Simulation summary

Crystal & Space group & Case & Functional & Remark & Result \\
\hline
Li3Ba2TaN4 & C2/c & (10-1) surface, ending in Ba over N, from the bulk band edges & r2SCAN & - & electron affinity -0.9 eV \\
BaB₄O₇ & Pnma & neutral O vacancy defect, Wyckoff 8d, x = 0.11, y = 0.61, z = 0.87, oxygen-rich growth & r2SCAN & - & unrelaxed formation energy 6.97 eV; change of net moment 0.0 μB \\
ZnSn₀.₈₇₅Ge₀.₁₂₅As₂ & I-42d & chemically disordered alloy & HSE06 & - & calculated band gap with spin-orbit coupling 0.68 eV; calculated gap bowing 0.26 eV \\
ordered GeTe₀.₅Se₀.₅ & Pmc2₁ & (010) surface plane, GeTe-terminated, with GeSe beneath, from the bulk band edges & HSE06 & - & electron affinity 4.2 eV \\
InP & - & Mo migration by the interstitial mechanism, zinc-blende, charge +1, unpaired electrons: 5 & RPA+ on r²SCAN's orbitals & The test that the top is a first-order saddle didn't settle & migration barrier (in all three dimensions) 1.01 eV \\
corundum (Al₂O₃) & - & complex of N on the O site and Ca on the Al site & HSE06 & - & metastable transition level above valence band (+1/0) 1.49 eV; metastable transition level below conduction band (+1/0) 6.62 eV \\
Pd3PtS4 & P42/m & (100) surface, ending in half a plane of Pd over Pd and 2 S & r2SCAN & - & work function 5.1 eV \\
Ca2Ta2O7 & C2/m & Ti on Ta's site & r²SCAN with HSE06 band edges & further charges may be stable & emission width at 300 K (electron capture at charge 0) 0.66 eV \\
BiScO3 & R3c & Pb on Bi's site & r²SCAN with HSE06 band edges & - & emission width at 300 K (electron capture at charge 0) 0.58 eV \\
ZrSeS2 & P21/m & (102) surface, ending in half a plane of S over Se, half a plane of S and Zr, from the bulk band edges & HSE06 & - & electron affinity 4.5 eV \\
Cd2ZnSe3 & Imm2 & Zn on Cd's site, in the growth that favours it most & r²SCAN+rVV10 with HSE06 band edges & - & formation energy with Fermi level at valence band top (charge 0) 0.04 eV \\
zirconium tantalum nitride (ZrTaN) & P4/nmm & vacancy-mediated N self-diffusion, path: the easiest & r²SCAN on a learned potential's paths & - & migration barrier 2.32 eV \\
P₂S₇ & P2₁/c & P vacancy defect, on the 4e position, fractional coordinates 0.34, 0.71, 0.82 & r²SCAN+rVV10 with HSE06 band edges & From another starting structure this defect rearranged the whole cell, so a lower form exists, its energies are upper limits, and its levels may be wrong & unpaired electrons (charge +1) 0.00; unpaired electrons (charge 0) 1; unpaired electrons (charge -1) 0.00 \\
C₆H₁₂CaMnO₁₂ & C2/c & (11-1) surface plane, terminated by H (out of CaCH₂O), with O, HO (out of H₂O), H (out of H₂O), CaCHO (out of CaCH₂O) and HO beneath, from the bulk band edges & HSE06 & - & electron affinity 2.1 eV \\
mcconnellite (CuCrO₂) & - & (01-15) surface plane, terminated by a half layer of Cu, with CrO₂ beneath & r²SCAN+U & - & surface energy 1.6 J/m2 \\
Ge₇Si₂₅ & P1 & C on the Ge site, 1a site (0.87, 0.37, 0.75), most favorable growth conditions for the defect & r²SCAN with HSE06 band edges & - & formation energy with Fermi level in mid gap 2.12 eV \\